Calculated properties

Formula	System	Theory	Remark	Initial-state O 1s core-level shift (CLS) from the mean O binding energy in the defect-free film [eV]	Initial-state O 1s core-level binding energy shift relative to the same atom in the defect-free structure [eV]
low-density a-InGaZnO4 model with ρ = 5.53 g·cm⁻³	O atom (bonded to 2 Ga; 3.89 Å from the defect) at interstitial H (charge -1; as H on metal; nearest metals Zn at 1.7 Å, In at 1.9 Å, Ga at 3.1 Å, Ga at 3.4 Å and Zn at 3.4 Å)	r2SCAN meta-GGA	not checked against measurements; a learned potential made the glass; usually not the lowest form at this charge; without the cell's charged background, about 0.2 eV higher per unit of positive charge; with the core hole its sign may differ	-0.66	0.08